non-crystalline Ta2O5 with 4.7 surface OH groups per square nanometer, reaction C4H12NSi* + H2O → C4H13NOSi + H* at a full inhibitor layer of bis(dimethylamino)dimethylsilane (bound by SiMe2(NMe2)2 + H* → SiC4H12N* + C2H7N; 3.1 per nm²), 1.27 nm² of surface per supercell by rev-vdW-DF2//r²SCAN+rVV10 (remark: r2SCAN+rVV10 missed its lab check on layers' densities and losses; a higher saddle may lie on the way; one patch of a glass that a learned potential made; the slab has a lower form) => activation barrier from the adsorbed state 1.52 eV, ΔE‡ relative to the separated reactants 0.94 eV
a-Si3N4 slab terminated by NH2 (4.3 nm⁻²) and NH (4.3 nm⁻²), reaction N-H* + SiHCl3 → N-SiCl3* + H2, 1.16 nm² of surface per supercell by r²SCAN+rVV10 (remark: this method missed its lab check on barriers; includes a surface proton's move; its edge-sharing tetrahedra may be unusually reactive; one patch of a glass that a learned potential made; other bonds change too; the slab has a lower form) => activation barrier from the adsorbed state 0.93 eV
Br-covered Mo(110) (0.9 Br atoms per nm² on the terrace), etch step *Mo + *Br → MoBr(g) (the Mo is an adatom, and takes Br from the terrace), periodic surface cell, 1.12 nm² in area by r²SCAN+rVV10 (remark: not checked against measurements; a higher saddle may lie on the way; a lower path may exist) => E_a 0.48 eV, activation energy of the reverse reaction, measured from the adsorbed products 0.05 eV
hydroxylated α-Al2O3(0001), with 15.3 bridging OH per nm², reaction O-H* + InMe3 → O-InMe2* + CH4 (first ligand exchange), 1.37 nm² cell by RPBE//r²SCAN+rVV10 (remark: r2SCAN+rVV10 missed its lab check on barriers) => activation energy from the adsorbed state 1.23 eV, ΔE_TS with reactants at infinite separation as reference 1.26 eV, reverse reaction barrier relative to the adsorbed product state 1.75 eV
Si(100)-(2×1), with one Cl on each dimer atom, etch step (*Si)2(*SiCl)SiCl + HCl(g) → (*Si)2SiCl2 + *SiHCl (HCl breaking the Si-Si dimer bond; doped with P; P in place of a subsurface Si, two bonds from the site), 1.18 nm² cell by r²SCAN+rVV10 (remark: this method missed its lab check on barriers; a state is metallic, and so sensitive to the k-mesh; for very heavy doping, and the dopant's effect is uncertain by about 0.1 eV) => activation energy from the adsorbed state 1.67 eV, saddle-point energy relative to the separated-reactant asymptote 1.51 eV, E_a (reverse) 1.54 eV, largest energy rise from any state to a later one on the reaction profile (overall barrier) 1.67 eV
clean strained-Si (001) surface (2×1, +1.5% in-plane strain), reaction Sb (second layer) + Si (top layer) → Sb (top layer) + Si (second layer) (direct exchange between the top two layers; the two bonded atoms swap places directly, with no adatom or vacancy to help), slab model with a 2.44 nm² lateral cell by r²SCAN+rVV10 (remark: not checked against measurements; a bare dimer is flat rather than buckled in some state; its electronic state is in doubt; on this stretched face a flat dimer may be lower) => E_a 1.02 eV
clean strained-Si (001) surface (2×1, −1.5% in-plane strain), reaction S (adatom) + Si (top layer) → S (top layer) + Si (adatom) (an adatom's exchange into the top layer), slab model with a 2.29 nm² lateral cell by HSE06-D3(BJ)//r²SCAN+rVV10 (remark: not checked against measurements; a bare dimer is flat rather than buckled in some state) => E_a 1.56 eV, energy barrier of the reverse step 0.55 eV, maximum uphill energy along the reaction pathway, from any state to any later one 1.65 eV
bare (110) face of NiAl, reaction MoO2Cl2 → MoO2Cl* + Cl*, 0.92 nm² of surface per supercell by optB88-vdW//r²SCAN+rVV10 (remark: r2SCAN+rVV10 missed its lab check on barriers; a higher saddle may lie on the way; a structure isn't fully relaxed) => activation barrier from the adsorbed state 0.21 eV
α-cristobalite SiO2(101) with 4.9 single silanols per nm², reaction O-H* + Ta(NMe2)5 → O-Ta(NMe2)4* + HNMe2 (first ligand exchange), 1.63 nm² cell by HSE06-D3(BJ)//r²SCAN+rVV10 (remark: r2SCAN+rVV10 missed its lab check on barriers; a lower path may exist; the saddle may be that of another motion) => E_a from an intermediate 0.21 eV, ΔE_TS with reactants at infinite separation as reference -0.85 eV, reverse reaction barrier relative to the adsorbed product state 1.02 eV, maximum uphill energy along the full pathway through desorption, from any state to any later one 0.60 eV
bare TiN(100), reaction Zr(NMe2)4 → C8H23N4Zr* + H* (by C-H scission, with the H going to the surface's N; Zr(NMe2)4 = tetrakis(dimethylamido)zirconium), 1.16 nm² cell by r²SCAN+rVV10 (remark: this method missed its lab check on barriers) => activation barrier from the adsorbed state 1.33 eV, ΔE‡ relative to the separated reactants -1.86 eV
otherwise clean Si(001)-(2×1) with one subsurface Ge atom directly below the reaction site, reaction PH2* → PH* + H* (decomposition of an adsorbed fragment; the group's H moves to a surface Si atom that is two bonds from its site, and its P atom bonds to a surface Si atom that is bonded to its site) at the two atoms of one dimer (Si-PH2 and Si-H), slab model with a 2.36 nm² lateral cell by r²SCAN+rVV10 (remark: this method missed its lab check on barriers; a bare dimer is flat rather than buckled in some state) => E_a 0.83 eV, energy barrier of the reverse step 0.97 eV
bare Ru(0001) surface, reaction CH3O3S* + H2 → MeSO3H + H* at a full inhibitor layer of methanesulfonic acid (bound by MeSO3H → CH3SO3* + ½ H2; 5.7 per nm²), 1.57 nm² of surface per supercell by rev-vdW-DF2//r²SCAN+rVV10 (remark: r2SCAN+rVV10 missed its lab check on layers' densities and losses; a higher saddle may lie on the way; the reference surface relaxed to a lower form) => activation barrier from the adsorbed state 1.43 eV, ΔE‡ relative to the separated reactants 0.82 eV